Simulation summary

Within PBE, Zn₃O₂S (Imm2) (at 3 gigapascals) is found to have a longest distance from Zn to its first shell of neighbours of 2.022 Å and a change in volume of -2.693 %.

ordered Hg₀.₂₅Zn₀.₇₅S (Pm) (at 3 gigapascals) was studied in PBEsol, where its longest distance from Zn to its first shell of neighbours equals 2.326 Å and its change in volume equals -3.739 %.

ordered Mg₀.₇₅Zn₀.₂₅O (Cmmm) (ε_[010] = -1.6%, uniaxial) was studied in PBE, where its longest distance from Zn to its first shell of neighbours equals 2.179 Å and its mean transverse strain equals 0.513 %.

Within PBE, zinc tin trioxide (C2/m) (under biaxial strain of +0.8% in the (100) plane) is found to have a longest distance from Zn to its first shell of neighbours of 2.060 Å and a strain normal to the (100) plane of -0.917 %.

Within PBEsol, CdZn₂O₃ (Imm2) (under biaxial strain of -1.5% in the (001) plane) is found to have a longest distance from Zn to its first shell of neighbours of 1.975 Å and a strain normal to the (001) plane of 2.350 %.

Zn5SeTe4 (Imm2) was studied in r2SCAN, where its longest distance from Zn to its first shell of neighbours equals 2.653 Å.

Within PBE, SrCaNi5Zn5 (Cmm2) (+1.5% uniaxial strain along [100]) is found to have a longest distance from Zn to its first shell of neighbours of 2.700 Å and a mean transverse strain of -0.381 %.

Within r2SCAN, ordered Cd₀.₅Zn₀.₅Se₀.₇₅Te₀.₂₅ (Cm) (under biaxial strain of -3% in the (001) plane) is found to have a longest distance from Zn to its first shell of neighbours of 2.599 Å and a strain normal to the (001) plane of 3.095 %.

Within r2SCAN, ordered Hg₀.₁₂₅Zn₀.₈₇₅Te (Pm) (under biaxial strain of +1.5% in the (010) plane) is found to have a longest distance from Zn to its first shell of neighbours of 2.699 Å and a strain normal to the (010) plane of -1.058 %.

Within PBE, Hg2Zn2SeTe3 (Pm) (+2% biaxial strain in the (001) plane) is found to have a longest distance from Zn to its first shell of neighbours of 2.766 Å and a strain normal to the (001) plane of -1.316 %.

Within PBEsol, ordered Mg₀.₅Zn₀.₅O (Pmn2₁) (at 10 gigapascals) is found to have a longest distance from Zn to its first shell of neighbours of 1.956 Å and a change in volume of -6.367 %.

CdMnZnS₃ (Imm2) (under biaxial strain of +0.75% in the (001) plane) was studied in PBEsol, where its longest distance from Zn to its first shell of neighbours equals 2.344 Å and its strain normal to the (001) plane equals -1.006 %.

Within r2SCAN, ordered Mg₀.₂₅Cd₀.₅Zn₀.₂₅Te (Pm) (at 3 gigapascals) is found to have a longest distance from Zn to its first shell of neighbours of 2.652 Å and a change in volume of -6.069 %.

Within r2SCAN, ordered ZnS₀.₅Se₀.₅ (Pmn2₁) (under biaxial strain of +1.6% in the (010) plane) is found to have a longest distance from Zn to its first shell of neighbours of 2.464 Å and a strain normal to the (010) plane of -1.244 %.

Pt₃Zn₅ (Pmm2) was studied in PBE, where its longest distance from Zn to its first shell of neighbours equals 2.870 Å.

Hg₄Zn₂Se₃Te₃ (Pm) (under biaxial strain of +3% in the (100) plane) was studied in PBEsol, where its longest distance from Zn to its first shell of neighbours equals 2.703 Å and its strain normal to the (100) plane equals -3.021 %.

Ba₂ZnSb₂ (Ibam) (under biaxial strain of +1% in the (001) plane) was studied in PBEsol, where its longest distance from Zn to its first shell of neighbours equals 2.762 Å and its strain normal to the (001) plane equals -0.412 %.

Cd2ZnTe3 (Imm2) (+1.5% uniaxial strain along [001]) was studied in PBEsol, where its longest distance from Zn to its first shell of neighbours equals 2.661 Å and its mean transverse strain equals -0.582 %.

Zn₃P₂O₈ (C2/c) (ε_[010] = +1.6%, uniaxial) was studied in PBE, where its longest distance from Zn to its first shell of neighbours equals 2.035 Å and its mean transverse strain equals -0.684 %.

Within PBE, NiZnSn₈ (C222) (under biaxial strain of +1.5% in the (100) plane) is found to have a longest distance from Zn to its first shell of neighbours of 2.932 Å and a strain normal to the (100) plane of -1.078 %.

ordered Cd₀.₅Zn₀.₅S₀.₅Se₀.₅ (Pmm2) (ε_[010] = +3.6%, uniaxial) was studied in PBEsol, where its longest distance from Zn to its first shell of neighbours equals 2.467 Å and its mean transverse strain equals -1.207 %.

Within PBE, CdZn3Se4 (Pmm2) is found to have a longest distance from Zn to its first shell of neighbours of 2.506 Å.

MgCd4Zn3O8 (Pm) (+1.2% uniaxial strain along [001]) was studied in r2SCAN, where its longest distance from Zn to its first shell of neighbours equals 2.003 Å and its mean transverse strain equals -0.478 %.

Mg3CdZn2O6 (Cm) (-1.5% uniaxial strain along [010]) was studied in PBEsol, where its longest distance from Zn to its first shell of neighbours equals 1.999 Å and its mean transverse strain equals 0.536 %.

Within PBE, Nd₂Zn₃Tl₃ (Pmmm) (under biaxial strain of -0.8% in the (010) plane) is found to have a longest distance from Zn to its first shell of neighbours of 3.381 Å and a strain normal to the (010) plane of 0.798 %.

Within PBEsol, ordered Hg₀.₂₅Zn₀.₇₅Se₀.₅Te₀.₅ (Pmm2) is found to have a longest distance from Zn to its first shell of neighbours of 2.611 Å.

zinc metasilicate (C2/m) (under biaxial strain of -1.6% in the (010) plane) was studied in PBE, where its longest distance from Zn to its first shell of neighbours equals 1.996 Å and its strain normal to the (010) plane equals 0.909 %.

Within PBE, orthorhombic zinc germanium dinitride (under biaxial strain of +2% in the (001) plane) is found to have a longest distance from Zn to its first shell of neighbours of 2.111 Å and a strain normal to the (001) plane of -0.905 %.

Cs2ZnBr4 (Pnma) (+1.5% uniaxial strain along [010]) was studied in r2SCAN, where its longest distance from Zn to its first shell of neighbours equals 2.413 Å.

wurtzite-derived zinc silicon nitride (at 10 gigapascals) was studied in r2SCAN, where its longest distance from Zn to its first shell of neighbours equals 2.018 Å and its change in volume equals -4.156 %.

ordered Mg₀.₂₅Cd₀.₂₅Zn₀.₅O (Pm) (under biaxial strain of +2% in the (100) plane) was studied in PBE, where its longest distance from Zn to its first shell of neighbours equals 2.032 Å and its strain normal to the (100) plane equals -3.192 %.

Within PBE, CdZn5O6 (Pmm2) is found to have a longest distance from Zn to its first shell of neighbours of 2.023 Å.